HSE06+D3(BJ) gives ordered InSbSe1.5Te1.5 (C2/m) a mean density of states in a window of roughly ±0.2 eV centred on E_F of 0.240 states/eV per atom.

GGA-PBEsol gives CrRh (P4/mmm) a mean density of states in a window of roughly ±0.2 eV centred on E_F of 0.877 states/eV per atom, an average v_F of 4.323 10⁵ m/s, a VRH shear modulus G of 168.5 GPa, a polycrystalline Young's modulus (Hill) of 423.8 GPa, an elastic constant C11 of 602.6 GPa and an elastic constant C12 of 82.47 GPa.